Computed values

Crystal & Symmetry & Case & Functional & Result \\
\hline
SOCl2 & P21/c & at 2 GPa & HSE06+D3 & longest center-to-vertex distance in the O coordination polyhedron 1.431 Å; volumetric change -18.64 % \\
orthorhombic YBO$_2$Se & Cmc2$_1$, no. 36 & uniaxial [010] strain of -1.2% & hybrid DFT (HSE06) & longest center-to-vertex distance in the O coordination polyhedron 1.389 Å; average lateral strain 0.186 % \\
orthorhombic barium indate & - & +0.5% isotropic strain within the (001) plane & DFT (r2SCAN) & longest center-to-vertex distance in the O coordination polyhedron 2.333 Å; relative change in the (001) interplanar spacing -0.418 % \\
orthorhombic copper(I) oxide (Cu$_2$O) & Imma, no. 74 & +0.5% isotropic strain within the (010) plane & DFT (r2SCAN) & longest center-to-vertex distance in the O coordination polyhedron 1.867 Å; relative change in the (010) interplanar spacing -0.129 % \\
monoclinic ordered Hf$_{0.25}$Ti$_{0.75}$O$_2$ & Cm, no. 8 & -2% isotropic strain within the (001) plane & DFT (r2SCAN) & longest center-to-vertex distance in the O coordination polyhedron 2.160 Å; relative change in the (001) interplanar spacing 2.107 % \\
triclinic TeSe$_3$O & P1, no. 1 & 4 GPa & DFT (PBEsol) & longest center-to-vertex distance in the O coordination polyhedron 2.065 Å; volumetric change -12.43 % \\
orthorhombic selenium(IV) oxide (SeO$_2$) & Pmc2$_1$, no. 26 & 1 GPa & HSE06+D3 & longest center-to-vertex distance in the O coordination polyhedron 1.789 Å; volumetric change -4.452 % \\
triclinic C$_{18}$H$_{10}$Cl$_2$O$_2$S$_2$ & P$\bar{1}$, no. 2 & uniaxial [100] strain of -1.5% & HSE06+D3 & longest center-to-vertex distance in the O coordination polyhedron 1.224 Å; average lateral strain 0.521 % \\
triclinic C$_7$H$_8$O$_2$Te & P$\bar{1}$, no. 2 & uniaxial [010] strain of -1.5% & HSE06+D3 & longest center-to-vertex distance in the O coordination polyhedron 1.422 Å; average lateral strain 0.473 % \\
C5H4N2O2 & P21/m & at 3 GPa & r2SCAN+D3(BJ) & longest center-to-vertex distance in the O coordination polyhedron 1.222 Å; volumetric change -11.84 % \\
monoclinic KRuO$_3$ & P2$_1$/c, no. 14 & +0.5% isotropic strain within the (001) plane & hybrid DFT (HSE06) & longest center-to-vertex distance in the O coordination polyhedron 2.036 Å \\
monoclinic C$_2$H$_8$MgN$_2$O$_4$S$_2$ & P2$_1$/c, no. 14 & 4 GPa & HSE06+D3 & longest center-to-vertex distance in the O coordination polyhedron 0.986 Å; volumetric change -17.63 % \\